Computed values

cubic Cs2F6NaZn (space group Fm-3m), at a pressure of 8 GPa | SevenNet-l3i5 (machine-learned potential) | volume: 14.8 Å³/atom